First-principles data

Q: What does r2SCAN give for a substitutional Ag impurity at the Sn site in chalcopyrite-type zinc tin diphosphide (1 in 8)?
A: The lattice constant a is 5.645 Å, the lattice constant c is 11.20 Å, the mean distance from the doped site to its 4 nearest neighbours is 2.456 Å and the change in volume per atom is -1.177 %.

Task: estimate the r2SCAN result for the (10-11) surface plane of Mn2MgF6 (#148) (9.2 Å film).
Answer: magnetic moment 1.1 μB/atom

Task: estimate the HSE06 result for the (001) surface plane of Al2NiLu (#63) (13.5 Å film).
Answer: work function 4.0 eV

Q: What does HSE06 give for a neutral Si vacancy (site 2 of 3) in Al6Au2Ba2Si3 (#107) (26-atom cell)?
A: The density of states within about 0.4 eV of the Fermi level is 0.223 states/eV per atom.